With RPBE, we obtain for the (111) face of NdNiC$_2$ [#38] a RPBE adsorption energy of N of -0.65 eV.

Calculations on the (001) face of Mn$_3$Fe$_6$Ga$_3$Ge$_2$ [#47] with RPBE yield a RPBE adsorption energy of N of -0.41 eV, a RPBE adsorption energy of O of 0.01 eV and a difference in energy of adsorption (N minus O) at the GGA-RPBE level of -0.42 eV.

With RPBE, we obtain for the (101) face of HoRuSi [#62] a RPBE adsorption energy of N of -0.73 eV.

Calculations on the (011) face of LaThNi$_2$Cu$_2$ [#44] with RPBE yield a RPBE adsorption energy of N of -1.01 eV.

With RPBE, we obtain for the (010) face of ScNiAl$_2$ [#63] a RPBE adsorption energy of N of -1.66 eV.

Calculations on the (001) face of EuRu$_2$Ga$_2$B [#123] with RPBE yield a RPBE adsorption energy of N of -0.08 eV.

Calculations on the (112) surface of CeNi2Si2 [I4/mmm] with RPBE yield a RPBE adsorption energy of N of -0.44 eV.

With RPBE, we obtain for the (101) face of LaMgSi [#62] a RPBE adsorption energy of N of -2.01 eV.

Calculations on the (010) face of NdMg$_2$Ni [#63] with RPBE yield a RPBE adsorption energy of N of -1.03 eV.

With RPBE, we obtain for the (11-21) surface of MoNiP [P-62m] a RPBE adsorption energy of N of -1.10 eV, a RPBE adsorption energy of O of -1.03 eV and a difference in energy of adsorption (N minus O) at the GGA-RPBE level of -0.07 eV.

Calculations on the (110) face of HfReSi$_2$ [#55] with RPBE yield a RPBE adsorption energy of N of -1.71 eV, a RPBE adsorption energy of O of -1.90 eV and a difference in energy of adsorption (N minus O) at the GGA-RPBE level of 0.20 eV.

Calculations on the (001) face of Rh$_2$Ir$_2$Pd [#139] with RPBE yield a RPBE adsorption energy of N of 0.02 eV, a RPBE adsorption energy of O of 0.67 eV and a difference in energy of adsorption (N minus O) at the GGA-RPBE level of -0.65 eV.